When a Zn atom (bonded to 4 O; 3.72 Å from the defect) at an O vacancy holding one H (charge -1; as H on metal; the missing O was bonded to 1 In, 1 Ga and 1 Zn; nearest metals In at 1.7 Å, Ga at 1.8 Å, Zn at 2.1 Å, Zn at 2.8 Å and Ga at 3.1 Å) in a-InGaZnO4 obtained at a quenching rate of 3 K ps⁻¹ is calculated with r2SCAN (remark: not checked against measurements; a learned potential made the glass; metals trap two of the electrons, and in HSE06 such forms are almost never as stable as charge +1; without the cell's charged background, about 0.2 eV higher per unit of positive charge; with the core hole its sign may differ), the initial-state zinc 1s core-electron binding energy minus its mean value in the film without defects is 0.21 eV and the initial-state contribution to the Zn 1s binding energy shift, referenced to the same atom with no defect present is 0.06 eV.
We ran optB88-vdW//rev-vdW-DF2 on HCOO adsorbed on Mo(111) (remark: the same calculation in rev-vdW-DF2 missed its lab check) and found that its formation energy referenced to gas-phase H2O, CH4 and H2 is -0.41 eV.
We ran r2SCAN+rVV10 on rescaled rev-vdW-DF2 geometries on H in place of one Si atom 3.0 Å below the Co/Si-terminated CoSi(100) surface (H sits at the side of the vacancy, whose formation is included) (remark: the same calculation in rev-vdW-DF2 missed its lab check on pure metals; the slab may have a lower magnetic state) and found that its segregation energy E_seg with respect to the same type of site at a depth of 4.4 Å (negative if this site is favoured) is 0.02 eV.
When the gas-phase dissociation RhMeF → RhMe + F is calculated with B2GP-PLYP-D3(BJ)//ωB97X-D3(BJ) (remark: not checked against measurements; a ground state's spin is unsure), the BDE at 0 K is 3.78 eV.
We ran PBEsol on interstitial F at the coincidence interface of tetragonal WSi2(110) with Ti-terminated TiN(111) (one solute atom per 0.71 nm², matched at 4:9 surface cells, rotated by 0.2°, TiN strained by 1.2% and 0.4%) (remark: the same calculation in r2SCAN missed its lab check; an idealized interface, with no sites tried inside the TiN; the conductor would break within itself first) and found that its effect of solute on work of separation, per solute atom, Rice-Wang (positive = cohesion-enhancing, negative = embrittling), WSi2-side fracture surface carrying the solute is -2.57 eV.
When C14 Ru2Sc (orientation-averaged, single crystal, diffuse surface scattering (p = 0)) is calculated with r2SCAN + SOC + a Boltzmann size-effect model (remark: not checked against measurements; its bulk resistivity comes from a calculation that missed its lab check), the thin-film resistivity at 295 K and 5 nm thickness is 86.0 μΩ-cm, the thin-film resistivity at 295 K and 10 nm thickness is 79.6 μΩ-cm, the thin-film resistivity at 295 K and 20 nm thickness is 76.6 μΩ-cm and the thin-film resistivity at 295 K and 50 nm thickness is 74.9 μΩ-cm.
When the reaction Al* + 3 HCl(g) + 2 pyridine(g) → Al vacancy holding 3 H + AlCl3(py)2(g) (py = pyridine) at a top Al atom (originally bonded to 3 O) on clean surface of amorphous Al2O3 (simulation cell with a 1.11 nm² cross-section parallel to the surface) is calculated with r2SCAN+rVV10 (remark: not checked against measurements; one patch of a glass that a learned potential made), the energy change of the overall reaction per etched atom is -4.66 eV.
We ran r2SCAN+rVV10//rev-vdW-DF2 on the dissociation of adsorbed CH2CHCHCH2O into adsorbed CH2CHCHCH2 and O on Rh(211) (remark: the same calculation in rev-vdW-DF2 missed its lab check; the slab's lower magnetic state isn't used) and found that its Ea from the adsorbed reactant is 0.86 eV.
We ran RPBE on rescaled PBEsol geometries on a free-standing 0.43 nm thick (10-10) film of Co [P63/mmc] (4 atomic layers, both faces Co-terminated and cut 0.71 Å above the next layer, 300 K, current along [0001]) (remark: not checked against measurements) and found that its ballistic conductance per unit width G/W is 6.70 G₀/nm, its area-normalized ballistic conductance is 1.19 ×10¹⁵ S/m², its bulk-normalized ballistic conductance per area is 0.893, its σ/σ_bulk in the constant relaxation time approximation with τ = τ_bulk is 0.858 and its majority-spin fraction of the ballistic conductance is 34 %.
When an O atom (bonded to 3 Ga; 2.56 Å from the defect) at interstitial H (charge +1; as a hydroxyl; nearest metals Ga at 2.2 Å, Ga at 2.3 Å, Ga at 2.6 Å, Ga at 2.9 Å and Ga at 2.9 Å) in Ga2O3 in the amorphous phase is calculated with r2SCAN (remark: not checked against measurements; a learned potential made the glass; includes a lasting rearrangement of the glass; without the cell's charged background, about 0.2 eV higher per unit of positive charge; with the core hole its sign may differ), the initial-state oxygen 1s core-electron binding energy minus its mean value in the film without defects is -0.48 eV and the initial-state contribution to the O 1s binding energy shift, referenced to the same atom with no defect present is -0.07 eV.
When an O atom (bonded to 3 Ga at 1.82 to 1.94 Å) in a-GaZnO (Ga:Zn = 5:1) (sample 2, generated by quenching, no defect introduced) is calculated with HSE06 on r2SCAN geometries (remark: such values missed their lab check; a learned potential made the glass), the ¹⁷O quadrupole coupling constant (C_Q) is 4.87 MHz.
We ran r2SCAN on HSE06 geometries on an interstitial H atom (H_i) in rutile O2Ti (charge 0, spin 1/2, about C1 symmetry, nucleus: Ti with 6 O at 1.88 to 2.02 Å, 2.83 Å from the atom with the most spin) (remark: not checked against measurements) and found that its quadrupole coupling constant eQV_zz/h for titanium-47 is 23.9 MHz.
When a substrate-free HfO2 film with a thickness of 6 cation layers, cut parallel to the (001) plane of the polar Pca21 crystal (bulk polarization along c, 1×2 supercell, OH⁻ on the positive termination and H⁺ on the negative one, each at a coverage of 2 per 52 Å² cell) is calculated with r2SCAN on r2SCAN+rVV10 geometries (remark: not checked against measurements; rough, as the bare film leaves this phase), the reaction energy relative to the bare film per pair of charges added to the surfaces, with uptake of H2O (negative if favorable) is -0.975 eV.
We ran HSE06 on a Si dangling bond (backed by two Si and one O) with added F near the interface of La-doped HfO2/SiO2 on Si(001) (interface 1 (SiO2 on the upper Si(001) face), 0.5 Å into the Si) (remark: one site in one model; shallow levels aren't counted; a lower structure may be missing) and found that its charge state stable for all Fermi levels in the Si band gap is 0.00 e.
When the reaction MoOF4 → MoF4* + O* at a full inhibitor layer of bis(dimethylamino)dimethylsilane (bound by SiMe2(NMe2)2 → SiC4H12N* + C2H6N*; 1.3 per nm²) on bare W(110) (1.48 nm² cell) is calculated with optB88-vdW//r2SCAN+rVV10 (remark: not checked against measurements; from a constrained structure, not a true saddle; the top may be a constrained point on the way into the layer), the ETS relative to the separated reactants is -1.26 eV and the inhibitor-induced shift in transition-state energy (inhibited minus uninhibited surface, each at its best site) is 2.37 eV.
When a vacancy on O's site in monoclinic ZrO2 [P21/c] (threefold O site, charge +2, no free-carrier scattering, 1e20 defects/cm³, axes a < b < c) is calculated with HSE06 (partly with r2SCAN force constants) + T-matrix and Boltzmann transport (remark: the same calculation in r2SCAN missed its lab check on dopants that give free carriers; the defect's scattering is probably a little low; the host's anharmonic force constants fit less well than usual; a lower structure may have been missed; this charge state may not be the stable one), the lattice contribution to the thermal conductivity parallel to a at 300 K is 9.31 W/m-K, the phonon thermal conductivity in the b direction at 300 K is 11.0 W/m-K and the lattice thermal conductivity perpendicular to the ab plane at 300 K is 8.26 W/m-K.
When an O atom (bonded to 1 H at 0.96 Å and 1 Al at 1.76 Å with an angle of 114°; 1.1 Å into the amorphous Al2O3 from the interface) in a stack of amorphous Al2O3 film on a monolayer of WSe2 is calculated with HSE06 ΔSCF on HSE06+D3(BJ) geometries (remark: atoms' shifts narrowly missed their lab check; one small model of the interface), the EB − ⟨EB⟩ for O 1s (average taken inside the amorphous Al2O3) is -0.27 eV.
When oxygen vacancy with incorporated nitrogen near the interface between amorphous Al2O3 and the amorphous InGa3Zn2O8 beneath it (1.2 Å into the a-Al2O3 from interface 1) is calculated with HSE06 (remark: one site in one model; includes a wider rearrangement of the stack; this method missed its lab check), the (+3/+2) charge transition level above the a-InGa3Zn2O8 VBM is 1.17 eV.
When the aqueous equilibrium [Ni(C2H7O7P2)(H2O)5]⁺ ⇌ [Ni(C2H6O7P2)(H2O)4] + H2O + H⁺ (ligand, in any protonation state: 1-hydroxyethane-1,1-diphosphonate) is calculated with ωB97M-V/SMD//B3LYP-D4 with no outer waters and a literature proton hydration energy (remark: this method missed its lab check; the method's mean absolute error on like measurements is 4.1 log units), the pK_a at 25 °C is -6.4 and the standard Gibbs free energy of reaction at 25 °C is -36.6 kJ mol⁻¹.
We ran r2SCAN+rVV10 on an antiparallel bilayer of PtS2 on H-MoTe2 sliding from AbA BaC to AbA CbA stacking (atomic planes listed from the bottom, A/B/C for anions, layers strained to share one in-plane unit cell) (remark: not checked against measurements) and found that its activation energy for sliding away from AbA BaC stacking is 25.27 meV per unit cell, its area-normalised barrier to interlayer sliding from AbA BaC stacking is 2.339 meV Å⁻², its sliding barrier (out of AbA CbA stacking) is 12.05 meV per unit cell and its peak interlayer shear stress on sliding from AbA BaC stacking is 498 MPa.
When an extra H atom in amorphous Ta2N (in one cell, at the most stable site, with nearby atoms Ta 1.90, Ta 2.04, Ta 2.05 Å away) is calculated with r2SCAN (remark: a learned potential made the glass), the lowest of the three H vibrational frequencies with host atoms fixed is 561 cm-1, the second-highest of the three vibrational frequencies of H in the frozen host is 1201 cm-1 and the wavenumber of the highest of three localised hydrogen modes in a rigid host is 1408 cm-1.
When the product complex of the gas-phase silylation TiCpCl3 + SiH4 → Ti(SiH3)Cl3 + CpH (in the singlet electronic state) is calculated with ωB97X-D3(BJ), the entropy minus the summed entropies of the isolated reactants, all at 1 bar and 298 K is -119.4 J/(mol K) and the Hirshfeld charge of the first reactant fragment is -0.02 e.
When the Σ31 (651)[-111] symmetric tilt grain boundary in fcc Ir is calculated with RPBE (remark: not checked against measurements), the work of separation is 3.65 J/m2.
When N on O's site in a stack of amorphous SiO2 between Mo(110) electrodes with 1.8 more O per nm² (1.5 Å from the electrode's outer plane at interface 1, at a site bonded to 2 Mo + 1 Si, 8.9×10¹³ per cm²) is calculated with r2SCAN (remark: one site in one model), the Bader electrons gained by the electrode from the defect is -0.36, the d_min of the N atom (bond to Si) is 1.74 Å and the charge state of the N atom by Bader charge partitioning is -1.83 e.